First-principles data

Calculations on a recoiling As atom in GaAs (space group F-43m) (bonded to 4 Ga, 144-atom cell at 0 K, kicked about 3° off [-1-1-1], 3° from pointing at a bonded neighbour, on a line that passes 0.1 Å from the Ga atom 2.5 Å ahead, one trajectory after a recoil of 10.9 eV) with PBEsol on r2SCAN geometries (remark: not checked against measurements) yield a stored energy of the relaxed damage of 4.46 eV.
Calculations on the C PKA in C (space group No. 227) (PKA coordinated by 4 C, 184-atom supercell, 0 K, recoil direction [-1 -0.52 -0.09], 43° from the direction to a bonded neighbor, impact parameter 0.8 Å with the C atom 2.4 Å ahead) with r2SCAN molecular dynamics (remark: not checked against measurements) yield a stored energy E<sub>stored</sub> of the relaxed displacement damage from a primary knock-on atom of 39.1 eV of 11.84 eV and a stored energy E<sub>stored</sub> of the relaxed displacement damage from a primary knock-on atom of 42.8 eV of 20.29 eV.